Simulation summary

At the PBEsol level, a neutral H interstitial in Mn2Au9Ag (P4/mmm) (24-atom cell, from the pure elements) (remark: not the ground state) shows a defect formation energy of 0.75 eV.
At the HSE06 level, Rh substituting for Sn in stannite Cu2CdSnSe4 (I-42m) (1 in 4) (remark: doubtful: it includes the strain energy of another functional's geometry) shows a substitution energy of 2.02 eV.
According to rev-vdW-DF2, a Bi$_{2}$S$_{2}$Se(100) slab (Immm) (12.2 Å thick layer) has an ionization potential of 5.42 eV.
According to PBEsol, TiCo$_{5}$ (Cmmm) has a density of states within about 0.2 eV of the Fermi level of 0.967 states/eV per atom, a spin polarisation near the Fermi level of -45.36 %, a shear modulus (Hill average) of 104.9 GPa, a Young's modulus (Hill average) of 271.9 GPa, a largest spin moment on one atom of 1.354 μB and a Poisson's ratio (Hill average) of 0.296.
According to PET-OMAD-S (machine-learned potential), an In dopant on a Zr site (site 1 of 2) in HfZrSe$_{2}$Te$_{2}$ (P3m1) (1 out of 6) (remark: doubtful: it includes the strain energy of another functional's geometry) has a substitution energy of 2.98 eV.
At the mBEEF level, a NaBGeO$_{4}$(100) slab (I$\bar{4}$) (12.1 Å thick layer) (remark: doubtful: it includes the strain energy of another functional's geometry) shows a surface energy of 1.54 J/m².
According to HSE06, a Bi dopant on a Mo site in W$_{3}$MoCrN$_{5}$ (P3m1) (1 out of 4) has a net spin moment of the cell of 8.922 μB and a largest spin moment on one atom of 2.517 μB.
At the r²SCAN+D3(BJ) level, ordered ZrI$_{0.5}$Br$_{2.5}$ (Amm2) shows a lattice constant a of 6.313 Å, a lattice constant b of 11.74 Å and a lattice constant c of 7.069 Å.
At the PBEsol level, an Ag dopant on a Cu site in IrCuIn$_{4}$ (Fmmm) (1 out of 4) shows a substitution energy of -0.06 eV.
At the PBEsol level, Ca$_{2}$RuH$_{6}$ (Fm$\bar{3}$m) shows a bulk modulus of 62 GPa.
According to PBEsol, a KCdAs(100) slab (P4/nmm) (9.0 Å thick layer) has a surface energy of 0.44 J/m².
According to HISS+SOC, Ba2Bi2S5 (C2/m) has a mean electron mass of 0.37 electron masses.
According to HSE06, a MgPtNiAl(110) slab (F$\bar{4}$3m) (4.3 Å thick layer) has a work function of 4.04 eV.
According to vdW-DF-C09, MgMoF$_{6}$ (C2/m) has a largest spin moment on one atom of 1.585 μB.
According to r²SCAN+rVV10, an A15 Fe(001) slab (5.0 Å thick layer) has a net moment of 2.87 μB per atom.
According to PBEsol, Cs$_{2}$CaZn$_{2}$Se$_{2}$S$_{2}$ (C2/m) (remark: doubtful) has a hole mass (harmonic mean over directions) of 0.644 m_e.
According to r2SCAN, Sr$_{3}$CaPd$_{4}$Cu$_{2}$Ge$_{6}$ (Cm) has a density of 6.519 g/cm³, a mean distance to the nearest neighbour of 2.641 Å, a lattice constant a of 8.910 Å, a lattice constant b of 8.661 Å, a lattice constant c of 8.811 Å and a β of the conventional cell of 104.6 °.
At the PBEsol level, a neutral Cl vacancy in KCdBiCl6 (P312) (27-atom cell) shows a net spin moment of the cell of 1 μB and a largest spin moment on one atom of 0.354 μB.
At the TASK level, a Na$_{2}$HgSe$_{2}$(100) slab (I4/mmm) (10.6 Å thick layer) shows an electron affinity of 2.63 eV.
According to PBEsol, a Si dopant on a Mg site in chalcopyrite MgGeP$_{2}$ (1 out of 8) has a substitution energy of 1.99 eV.
According to PBEsol, TlGa3S4 (I422) (remark: doubtful: the cell and its end members may not have kept one structure) has an energy of mixing from TlS and GaS in the I4/mcm structure of -118.8 meV/atom.
At the TM level, RuCuGa$_{2}$ (P4/mmm) shows a density of states within about 0.2 eV of the Fermi level of 0.302 states/eV per atom and a mean Fermi velocity of 6.431 10⁵ m/s.
At the HSE06 level, a cation-ordered orthorhombic ZnTiN$_{2}$(010) slab (9.7 Å thick layer) shows an electron affinity of 2.14 eV.
According to PET-MAD-S 1.6+D3(BJ) (machine-learned potential), In$_{5}$GaAs$_{2}$Sb$_{4}$ (C2) has an elastic Debye temperature of 213.1 K.